DFT results

ωB97M-V/SMD//B3LYP-D4 predicts that the breaking of the Si-O bond of SiF2-O by H3PO4 under aqueous conditions in strained SiO2 modeled as the cyclic cluster SiF2O(SiH2O) (3 further explicit waters, etchant at 1 mol/L, associative path) (remark: this method missed its lab check) has a gas-phase electronic part of the Gibbs energy barrier at 25 °C of 85.8 kJ/mol, a continuum solvation part of the Gibbs energy barrier at 25 °C of -46.2 kJ/mol, a zero-point part of the Gibbs energy barrier at 25 °C of 0.7 kJ/mol, a thermal enthalpy part of the Gibbs energy barrier at 25 °C of -1.0 kJ/mol and an entropic (-TΔS) part of the Gibbs energy barrier at 25 °C of 2.9 kJ/mol.

ωB97M-V/SMD//B3LYP-D4 predicts that the oxidation of the Si-Ge bond in the SiGe cluster model Si(OH)2F-GeH3 by aqueous peracetic acid (3 further explicit waters, etchant at 1 mol/L, multistep oxidation) (remark: this method missed its lab check; ωB97M-V's barriers for Ge and SiGe are far above those from measured etch rates) has a gas-phase electronic part of the Gibbs energy barrier at 25 °C of -15.3 kJ/mol, a continuum solvation part of the Gibbs energy barrier at 25 °C of 17.2 kJ/mol, a zero-point part of the Gibbs energy barrier at 25 °C of 7.5 kJ/mol, a thermal enthalpy part of the Gibbs energy barrier at 25 °C of -4.1 kJ/mol and an entropic (-TΔS) part of the Gibbs energy barrier at 25 °C of 62.9 kJ/mol.

ωB97M-V/SMD//B3LYP-D4 predicts that aqueous H2O2/HF oxidation of the corner SiH-Si bond on an H-terminated Si10 cage representing Si(111) (3 further explicit waters, etchant at 1 mol/L, its parts already together, one-step oxidation) (remark: this method missed its lab check) has a gas-phase electronic part of the Gibbs energy barrier at 25 °C of 97.1 kJ/mol, a continuum solvation part of the Gibbs energy barrier at 25 °C of -10.8 kJ/mol, a zero-point part of the Gibbs energy barrier at 25 °C of -5.1 kJ/mol, a thermal enthalpy part of the Gibbs energy barrier at 25 °C of 1.8 kJ/mol and an entropic (-TΔS) part of the Gibbs energy barrier at 25 °C of 50.2 kJ/mol.

ωB97M-V/SMD//B3LYP-D4 predicts that the aqueous cleavage of the Si-Ge bond of SiH3-GeH3 (a cluster model of SiGe) by HF with H3O⁺ (3 further explicit waters, etchant at 1 mol/L, its parts already together, direct path with no adduct) (remark: this method missed its lab check; ωB97M-V's barriers for Ge and SiGe are far above those from measured etch rates) has a gas-phase electronic part of the Gibbs energy barrier at 25 °C of 187.1 kJ/mol, a continuum solvation part of the Gibbs energy barrier at 25 °C of -123.6 kJ/mol, a zero-point part of the Gibbs energy barrier at 25 °C of 9.5 kJ/mol, a thermal enthalpy part of the Gibbs energy barrier at 25 °C of 1.5 kJ/mol and an entropic (-TΔS) part of the Gibbs energy barrier at 25 °C of 44.0 kJ/mol.

ωB97M-V/SMD//B3LYP-D4 predicts that H3O⁺-assisted hydrolysis of In(OH)2(H2O)–SbH2 (a cluster mimicking InSb) at the In–Sb bond in water (3 further explicit waters, etchant at 1 mol/L, hydrolysis) (remark: this method missed its lab check; the metal has fewer neighbors than in many solids, so may react far more easily than its film; the metal may hold too few waters; ωB97M-V's barriers on metals are below measured ones) has a gas-phase electronic part of the Gibbs energy barrier at 25 °C of 167.2 kJ/mol, a continuum solvation part of the Gibbs energy barrier at 25 °C of -35.8 kJ/mol, a zero-point part of the Gibbs energy barrier at 25 °C of -9.0 kJ/mol, a thermal enthalpy part of the Gibbs energy barrier at 25 °C of -7.4 kJ/mol and an entropic (-TΔS) part of the Gibbs energy barrier at 25 °C of 18.4 kJ/mol.

ωB97M-V/SMD//B3LYP-D4 predicts that the aqueous cleavage of the Si-Si bond of SiF3-SiH2PH2 (a cluster model of phosphorus-doped silicon) by water (3 further explicit waters, in pure water, associative path) (remark: this method missed its lab check) has a gas-phase electronic part of the Gibbs energy barrier at 25 °C of 76.6 kJ/mol, a continuum solvation part of the Gibbs energy barrier at 25 °C of -30.2 kJ/mol, a zero-point part of the Gibbs energy barrier at 25 °C of 0.0 kJ/mol, a thermal enthalpy part of the Gibbs energy barrier at 25 °C of -0.1 kJ/mol and an entropic (-TΔS) part of the Gibbs energy barrier at 25 °C of 44.1 kJ/mol.

ωB97M-V/SMD//B3LYP-D4 gives the acidic hydrolysis of Si(SiH3)3–Br (a cluster model for Si after halogen-based etching) at its Si–Br bond by H3O⁺ in water (1 further explicit water, etchant at 1 mol/L, associative path) (remark: this method missed its lab check; rough, as its top isn't a saddle; with so few waters the barrier may be far off) a gas-phase electronic part of the Gibbs energy barrier at 25 °C of 92.9 kJ/mol, a continuum solvation part of the Gibbs energy barrier at 25 °C of -33.1 kJ/mol, a zero-point part of the Gibbs energy barrier at 25 °C of 11.3 kJ/mol, a thermal enthalpy part of the Gibbs energy barrier at 25 °C of -0.5 kJ/mol and an entropic (-TΔS) part of the Gibbs energy barrier at 25 °C of 45.5 kJ/mol.

ωB97M-V/SMD//B3LYP-D4 gives the aqueous cleavage of the Zn-O bond of Zn(OH)(H2O)2-OZn(OH)(H2O)2 (a cluster model of an oxide of In, Ga, Zn or Sn, such as IGZO or ITO) by HF2⁻ with NH4⁺ (3 further explicit waters, etchant at 1 mol/L, its parts already together, a path on which the metal first binds the new group) (remark: this method missed its lab check; the metal has fewer neighbors than in many solids, so may react far more easily than its film; the metal may hold too few waters; ωB97M-V's barriers on metals are below measured ones; forms with a further bridge, which can be much lower, were left out) a gas-phase electronic part of the Gibbs energy barrier at 25 °C of 57.2 kJ/mol, a continuum solvation part of the Gibbs energy barrier at 25 °C of 2.0 kJ/mol, a zero-point part of the Gibbs energy barrier at 25 °C of -1.2 kJ/mol, a thermal enthalpy part of the Gibbs energy barrier at 25 °C of -3.2 kJ/mol and an entropic (-TΔS) part of the Gibbs energy barrier at 25 °C of 8.2 kJ/mol.

ωB97M-V/SMD//B3LYP-D4 gives the aqueous-phase Si-H oxidation of Si(OH)3-H by H2O2 with NH3 (3 further explicit waters, etchant at 1 mol/L, its parts already together, multistep oxidation) (remark: this method missed its lab check; probably too high, as this functional overestimates saddles with a long O-O bond) a gas-phase electronic part of the Gibbs energy barrier at 25 °C of 23.9 kJ/mol, a continuum solvation part of the Gibbs energy barrier at 25 °C of -4.7 kJ/mol, a zero-point part of the Gibbs energy barrier at 25 °C of 10.4 kJ/mol, a thermal enthalpy part of the Gibbs energy barrier at 25 °C of -3.1 kJ/mol and an entropic (-TΔS) part of the Gibbs energy barrier at 25 °C of 59.4 kJ/mol.

ωB97M-V/SMD//B3LYP-D4 predicts that acidic B–O hydrolysis by H3O⁺(aq) in borosilicate glass modeled as the B(OH)2–OSi(OH)3 cluster (6 further explicit waters, etchant at 1 mol/L, associative path) (remark: this method missed its lab check; probably too high, as the hydronium must stay beside the bond) has a gas-phase electronic part of the Gibbs energy barrier at 25 °C of -64.7 kJ/mol, a continuum solvation part of the Gibbs energy barrier at 25 °C of 45.6 kJ/mol, a zero-point part of the Gibbs energy barrier at 25 °C of 10.9 kJ/mol, a thermal enthalpy part of the Gibbs energy barrier at 25 °C of -4.6 kJ/mol and an entropic (-TΔS) part of the Gibbs energy barrier at 25 °C of 65.8 kJ/mol.

ωB97M-V/SMD//B3LYP-D4 predicts that Si-N bond breaking in silicon nitride (modeled by the cluster Si(NH2)(OH)2-NHSiH3) by an aqueous etchant of HF plus H3PO4 (3 further explicit waters, etchant at 1 mol/L, its parts already together, associative path) (remark: this method missed its lab check; probably overstates the barrier, as another protonated group would leave first; ωB97M-V's Si-N barriers are far below those from measured etch rates) has a gas-phase electronic part of the Gibbs energy barrier at 25 °C of 95.7 kJ/mol, a continuum solvation part of the Gibbs energy barrier at 25 °C of -27.2 kJ/mol, a zero-point part of the Gibbs energy barrier at 25 °C of -6.8 kJ/mol, a thermal enthalpy part of the Gibbs energy barrier at 25 °C of 2.5 kJ/mol and an entropic (-TΔS) part of the Gibbs energy barrier at 25 °C of -8.5 kJ/mol.

ωB97M-V/SMD//B3LYP-D4 gives the B-O bond-breaking step in the etching of borosilicate glass by aqueous F⁻ (cluster model B(OH)2-OSi(OH)3) (1 further explicit water, etchant at 1 mol/L, associative path) (remark: this method missed its lab check; with so few waters the barrier may be far off) a gas-phase electronic part of the Gibbs energy barrier at 25 °C of 86.9 kJ/mol, a continuum solvation part of the Gibbs energy barrier at 25 °C of -6.0 kJ/mol, a zero-point part of the Gibbs energy barrier at 25 °C of -3.3 kJ/mol, a thermal enthalpy part of the Gibbs energy barrier at 25 °C of 0.3 kJ/mol and an entropic (-TΔS) part of the Gibbs energy barrier at 25 °C of -1.2 kJ/mol.

ωB97M-V/SMD//B3LYP-D4 predicts that the aqueous cleavage of the Hf-O bond of Hf(OH)3-OHf(OH)3 (a cluster model of HfO2) by F⁻ (6 further explicit waters, etchant at 1 mol/L, a path on which the metal first binds the new group) (remark: this method missed its lab check; the metal has fewer neighbors than in many solids, so may react far more easily than its film; the metal may hold too few waters; ωB97M-V's barriers on metals are below measured ones; forms with a further bridge, which can be much lower, were left out) has a gas-phase electronic part of the Gibbs energy barrier at 25 °C of 13.6 kJ/mol, a continuum solvation part of the Gibbs energy barrier at 25 °C of 28.0 kJ/mol, a zero-point part of the Gibbs energy barrier at 25 °C of 1.0 kJ/mol, a thermal enthalpy part of the Gibbs energy barrier at 25 °C of -4.0 kJ/mol and an entropic (-TΔS) part of the Gibbs energy barrier at 25 °C of 8.8 kJ/mol.

ωB97M-V/SMD//B3LYP-D4 predicts that the aqueous Si(OH)2F-OSiH3 + H3PO4 reaction (Si–O cleavage, SiO2 cluster model) (no further explicit waters, etchant at 1 mol/L, associative path) (remark: this method missed its lab check) has a gas-phase electronic part of the Gibbs energy barrier at 25 °C of -21.2 kJ/mol, a continuum solvation part of the Gibbs energy barrier at 25 °C of 27.4 kJ/mol, a zero-point part of the Gibbs energy barrier at 25 °C of 1.2 kJ/mol, a thermal enthalpy part of the Gibbs energy barrier at 25 °C of -2.5 kJ/mol and an entropic (-TΔS) part of the Gibbs energy barrier at 25 °C of 55.0 kJ/mol.

ωB97M-V/SMD//B3LYP-D4 gives the reaction of H2O2 with ScCl2(H2O)–OSc(OH)2(H2O) (model compound for Sc2O3) in water that cleaves the Sc–O linkage but not the reagent's O–O bond (3 further explicit waters, etchant at 1 mol/L, a path on which the metal first binds the new group) (remark: this method missed its lab check; the metal has fewer neighbors than in many solids, so may react far more easily than its film; the metal may hold too few waters; ωB97M-V's barriers on metals are below measured ones; forms with a further bridge, which can be much lower, were left out) a gas-phase electronic part of the Gibbs energy barrier at 25 °C of -87.8 kJ/mol, a continuum solvation part of the Gibbs energy barrier at 25 °C of 145.2 kJ/mol, a zero-point part of the Gibbs energy barrier at 25 °C of -5.2 kJ/mol, a thermal enthalpy part of the Gibbs energy barrier at 25 °C of -2.6 kJ/mol and an entropic (-TΔS) part of the Gibbs energy barrier at 25 °C of 4.3 kJ/mol.

ωB97M-V/SMD//B3LYP-D4 predicts that OH⁻-induced rupture of the Si–F bond of Si(OH)3-F in aqueous media (1 further explicit water, etchant at 1 mol/L, associative path) (remark: this method missed its lab check; with so few waters the barrier may be far off) has a gas-phase electronic part of the Gibbs energy barrier at 25 °C of 13.3 kJ/mol, a continuum solvation part of the Gibbs energy barrier at 25 °C of 31.6 kJ/mol, a zero-point part of the Gibbs energy barrier at 25 °C of -3.6 kJ/mol, a thermal enthalpy part of the Gibbs energy barrier at 25 °C of -3.2 kJ/mol and an entropic (-TΔS) part of the Gibbs energy barrier at 25 °C of 7.6 kJ/mol.